Q: What does r²SCAN+rVV10 give for initially clean monoclinic ZrO₂(1̄11) with 6.8 HCl per nm² adsorbed (in-plane supercell area: 1.33 nm2) (remark: a rebuilt layer, which a real surface needn't reach; from a provisional projection)?
A: The average O-Zr back-bond ICOHP before surface modification (bonds that stay intact, surface O that receives 1 added H) is -3.96 eV and the average O-Zr back-bond ICOHP after surface modification (unbroken bonds, surface O with 1 added H) is -3.03 eV.

Q: What does TASK give for near-interfacial V_O in an amorphous Al₂O₃/SiO₂ bilayer, both layers amorphous (1.7 Å deep in the a-SiO₂ layer measured from interface 1, bonded to 2 Si) (remark: one site in one model; a metastable level in HSE06; not converged with the cell's size; the same calculation in HSE06 missed its lab check)?
A: The (+2/+1) charge transition level above the a-Al₂O₃ VBM is 2.36 eV.

Q: What does RPBE//rev-vdW-DF2 give for the reaction 3 Al(CH3CH(CH2)CH3)3(g) + Ti(N(CH3)2)3Cp(g) → Al3Ti(s) + 9 CH3C(CH2)CH3(g) + 3 CH3NCH2(g) + 5/2 C2H4(g) + 7/2 H2(g) (remark: this method missed its lab check, putting depositions too far uphill)?
A: The ZPE-uncorrected reaction energy (electronic energies only) is 6.76 eV, the Gibbs reaction energy at 200 °C, all gases at 1 bar each is -4.93 eV, the Gibbs reaction energy at 300 °C, all gases at 1 bar each is -7.05 eV and the Gibbs reaction energy at 400 °C, all gases at 1 bar each is -9.17 eV.

Task: estimate the rev-vdW-DF2//r²SCAN+rVV10 result for the ligand transfer F* + SiHCl(CH3)2 → Cl* + SiHF(CH3)2, which hands Cl to a top Ga atom (originally bonded to 3 F and 2 O) on fluorinated β-Ga₂O₃(010) with 11.6 F/nm² (in-plane supercell area: 1.37 nm2) (remark: r2SCAN+rVV10 missed its lab check on barriers; includes a rearrangement after desorption; the surface is metastable, as it has a lower form).
Answer: effective barrier including desorption, defined as the largest rise from any state to a later state 0.61 eV

Q: What does DFT-HSE06 give for Oᵢ in ordered Sc₀.₁₂₅Al₀.₈₇₅N (Cm, no. 8) (alloy with an ordered atomic arrangement) (remark: a lower state may be missing; this method missed its lab check)?
A: The q_min (lowest stable charge state) is -2 e.

Q: What does DFT-r2SCAN give for a Zn atom (neighbours O at 1.93, 1.96 and 1.98 Å; H at 1.80 Å; nearest metal Zn at 2.71 Å; 1.8 Å from the defect) at an O vacancy holding one H (charge +1; as H on metal; the missing O was bonded to 1 In, 1 Ga and 2 Zn; nearest metals Zn at 2.1 Å, Ga at 2.1 Å, In at 2.1 Å, Zn at 2.3 Å and Zn at 3.3 Å) in amorphous InGaZnO4 (remark: not checked against measurements; a learned potential made the glass; without the cell's charged background, about 0.2 eV higher per unit of positive charge; with the core hole its sign may differ)?
A: The initial-state contribution to the Zn 1s binding energy shift from the average over Zn atoms in the defect-free film is 0.44 eV and the change in the atom's initial-state Zn 1s binding energy on introducing the defect is 0.49 eV.

Q: What does rev-vdW-DF2 give for AlH2(acac) adsorbed on Al/Co-terminated CoAl(110) (acac: acetylacetonate) (remark: some starts fell apart, so it may be short-lived)?
A: The nearest surface Co distance from adsorbate Al is 2.35 angstrom, the shortest Al(adsorbate)–Al(surface) bond length is 2.83 angstrom, the nearest surface Co distance from adsorbate H is 1.53 angstrom, the max. C-C bond length (adsorbate) is 1.49 angstrom, the d(Al–O) in the adsorbate is 1.83 angstrom and the d(C–O) in the adsorbate is 1.30 angstrom.

Task: estimate the one-shot HSE06 on r²SCAN+rVV10 orbitals and geometries result for an unsupported 6-cation-layer slab model of the brookite TiO₂ (001) surface (Miller indices refer to a 9.2 × 5.4 × 5.1 Å cell, 2 O per 50 Å² cell on each surface replaced by 2 F each) (remark: this method missed its lab check; the k-mesh can miss a band edge).
Answer: bulk-referenced ionization potential on the side with the higher vacuum level 8.93 eV and E_vac − E_VBM(bulk) on the side with the lower vacuum level 8.67 eV

Q: What does rev-vdW-DF2 give for splitting of chemisorbed SiClF into adsorbed SiCl and a fluorine adatom on Si-terminated WSi₂(112) with the tetragonal structure?
A: The r(F···Si) of the scissile bond in the transition structure is 1.86 angstrom, the imaginary frequency of the transition state (magnitude, rigid slab) is 172 cm⁻¹, the Q_ads^TS (Bader, net) is -0.46 e and the E_ZPE(TS) − E_ZPE(IS) is -0.03 eV.

Task: estimate the r²SCAN + T-matrix and Boltzmann transport result for Bi on Si's site in 4H-SiC (P63mc) (4H polytype, hexagonal (h) Si site, charge +1, no free-carrier scattering, averaged over directions) (remark: this method missed its lab check on dopants that give free carriers; the defect's scattering is probably a little low).
Answer: defect concentration n_d that lowers κ_L by 10% at room temperature 9.5e+17 cm⁻³ and defect concentration n_d that lowers κ_L by 50% at room temperature 3.1e+19 cm⁻³

Q: What does r²SCAN molecular dynamics give for one impact of a neutral 4 eV Xe atom on bare Pt(111) (incident at 45° from the normal, on a line that passes 1.69 Å from Pt at the top and 0.41 Å from Pt at the top, slab at 0 K, depths below the host's highest atom, negative above it) (remark: one trajectory, not a mean)?
A: The lattice kinetic energy of the slab at time 467 fs is 0.41 eV.

Q: What does transition-state theory on rev-vdW-DF2//r²SCAN+rVV10 give for the reaction C4H10O3P* + H* → BuPO3H2 at a full inhibitor layer of butylphosphonic acid (bound by BuPO3H2 + OH* → PC4H10O3* + H2O; 3.4 per nm²) on amorphous SiO2 with 4.1 OH per nm² (1.45 nm² cell) (remark: r2SCAN+rVV10 missed its lab check on layers' densities and losses; one patch of a glass that a learned potential made; other bonds change too; the slab has a lower form)?
A: The log10 k_r (reverse reaction, k_r in s⁻¹) at 250 °C is 2.0, the Arrhenius activation energy of the gaseous product's desorption step, 250 °C is 2.54 eV and the log10 k_des (k_des in s⁻¹) for the gaseous product at 250 °C is -4.1.

Q: What does DFT-PBEsol give for lutetium nickel boride (LuNiB₄) (Pbam, no. 55) (r²SCAN meta-GGA geometry, axes labelled b, a, c from longest to shortest)?
A: The G/A (ballistic) across (001) is 0.579 ×10¹⁵ S/m², the G/A (ballistic) across (100) is 0.423 ×10¹⁵ S/m², the G/A (ballistic) across (010) is 0.303 ×10¹⁵ S/m², the G/A (ballistic) across (110) is 0.393 ×10¹⁵ S/m², the G/A (ballistic) across (101) is 0.550 ×10¹⁵ S/m² and the G/A (ballistic) across (011) is 0.567 ×10¹⁵ S/m².

Task: estimate the r²SCAN-D4//ωB97X-D3(BJ) result for gaseous CuF(dmap) (name: (1-dimethylamino-2-propoxo)fluorocopper) (remark: not checked against measurements; the double hybrid and the other functionals disagree).
Answer: vertical electron affinity (VEA) 1.10 eV and VDE of the anion 2.28 eV

Q: What does ωB97M-V/C-PCM//B3LYP-D4 give for the aqueous cleavage of the Si-N bond of Si(OH)2-NH in the ring Si(OH)2NH(SiH2NH)2 (a cluster model of silicon nitride) by HF with H3O⁺ (with 3 extra waters treated explicitly, 1 mol L⁻¹ preassembled etchant, via an associative path other than the lowest path identified) (remark: this method missed its lab check; rough, as a constrained structure stands in for a saddle; ωB97M-V's Si-N barriers are far below those from measured etch rates)?
A: The Gibbs free energy barrier at 25 °C (largest rise from the reactants or any preceding minimum) is 16.0 kJ/mol.

Task: estimate the ωB97X-D3(BJ) result for gaseous InMe2(AsH3)⁺ (singlet, cation of: (arsine)dimethylindium).
Answer: charge on the In atom from Hirshfeld population analysis (HPA) 0.72 e, net Hirshfeld charge of each methyl (CH3) ligand -0.05 e and Hirshfeld charge on the arsine ligand 0.37 e

Task: estimate the PBEsol+SOC + Landauer transport result for the Σ29 (520)[001] symmetric tilt grain boundary in bcc Ta (remark: the same calculation in r2SCAN missed its lab check).
Answer: RA 0.717 fΩ m², ⟨R⟩, average electron reflection probability 56.2 % and area-normalized Landauer conductance 0.7840 ×10¹⁵ S/m²

Task: estimate the DFT-HSE06 result for H_i in a-In-Ga-Zn-O (In:Ga:Zn = 3:1:2) (mean across sites) (remark: a learned potential made the glass; not checked against measurements; the RPA puts such levels lower in energy).
Answer: (+1/-1) transition level below the conduction band minimum (only hydride configurations counted for charge -1) -1.12 eV

Q: What does B2GP-PLYP-D3(BJ)//ωB97X-D3(BJ) give for electron-impact dissociative attachment of WH₂F gas forming WH₂ and F⁻ (remark: not checked against measurements)?
A: The thermochemical threshold at 0 K is 2.50 eV.

Task: estimate the rev-vdW-DF2 on r²SCAN+rVV10 geometries result for one N2 molecule in B/P co-doped amorphous silica (3 B and 2 P per 14 Si, Si₂₈B₆P₄O₇₅ supercell) (most stable site in a single supercell, center 3.05 Å from the nearest unperturbed host atom, shortest guest–host distance d(N–O) = 2.91 Å) (remark: not checked against measurements; the glass is a bond-switching model).
Answer: solution energy (relative to the free gas, negative if bound) -0.18 eV

Q: What does transition-state theory on optB88-vdW//r²SCAN+rVV10 give for tetrakis(dimethylamido)hafnium adsorbed on a full inhibitor layer of methanesulfonic acid (bound by MeSO3H + NH2* → CH3SO3* + NH3; 3.4 per nm²) on amorphous Si₃N₄ surface with 4.3 NH₂ nm⁻² and 4.3 NH nm⁻² (lateral cell area 1.16 nm², under 10 Pa of gas) (remark: not checked against measurements; one patch of a glass that a learned potential made; the slab has a lower form; with estimated vibrations)?
A: The log10 θ_mol,eq (fractional, non-reactive) at 250 °C is -10.2.

Task: estimate the DFT-HSE06 result for complex of Ta_Mo and a nearby H adatom in unsupported monolayer 2H-MoS₂ (remark: the same atoms are lower as another defect; a lower bound, as the guest's own compounds aren't counted; not checked against measurements).
Answer: formation energy of the neutral defect in the Mo-rich limit, with Ta and H chemical potentials taken from bcc Ta and gaseous H₂ -0.32 eV and formation energy of the neutral defect in the S-rich limit, with Ta and H chemical potentials taken from bcc Ta and gaseous H₂ -3.24 eV

Q: What does RPBE ΔSCF on r²SCAN+rVV10 geometries give for a C atom (in C10H14CuO4; bonded to O and 2 C, and to 2 Mo of the surface) of the adsorbed product of the step Cu(acac)2 → Cu(acac)* + acac* on clean Mo(110) (at a coverage of 0.89/nm²) (remark: its lab check passed, but had no case like this; the product may have lower forms)?
A: The C 1s core-level binding energy (CLBE, Fermi-level reference, aligned to one measured peak) is 285.53 eV.

Q: What does RPBE ΔSCF on r²SCAN+rVV10 geometries give for a surface Ru atom (bonded to 9 Ru, and to C and Ru of the adsorbate; 0.1 Å above the adsorbate-free surface's top heavy atom; one of 2 alike) beside intact adsorbed (2,4-dimethylpentadienyl)(ethylcyclopentadienyl)ruthenium on clean Ru(0001) (at a coverage of 0.99/nm²) (remark: its lab check passed, but had no case like this; partly dissociated, with a bond stretched by over 18%)?
A: The Ru 3d5/2 core-level binding energy (CLBE, Fermi-level reference, aligned to one measured peak) is 279.80 eV and the ΔE_B(Ru 3d5/2) relative to the substrate line is -0.19 eV.